Task: estimate the r²SCAN with a full core hole result for an O atom (of a hydroxyl; neighbours Zn at 2.00 Å (which has 4 O), In at 2.26 Å (5 O), In at 2.40 Å (5 O); H at 0.983 Å; 0.98 Å from the defect) at interstitial H (charge +1; as a hydroxyl; nearest metals Zn at 2.6 Å, In at 2.7 Å, In at 3.0 Å, In at 3.0 Å and In at 3.0 Å) in a-InGaZnO (In:Ga:Zn = 2:1:1) (1 eV broadening, energy scale calibrated to ZnO's measured peak) (remark: not checked against measurements; a learned potential made the glass; includes a lasting rearrangement of the glass).
Answer: height of the only peak in the O K-edge absorption cross-section 1.45 Mb